K₂SeBr₃Cl₃ in #166 (periodic 2/2 multilayer) was studied in SCAN (remark: doubtful: it includes the strain energy of another functional's geometry), where its formation energy from the elements equals -1.22 eV/atom. Ta2WCo in Fm-3m was studied in PET-OMat-S (machine-learned potential), where its formation energy from the elements equals -0.06 eV/atom.